DFT results

With r2SCAN meta-GGA, we obtain for intermetallic Sr2Pd5AuGa2 in P4mm (remark: doubtful: the cell and its end members may not have kept one structure) an energy of mixing from SrAu3Ga and SrPd3Ga in the P4/nmm structure of -17.12 meV/atom.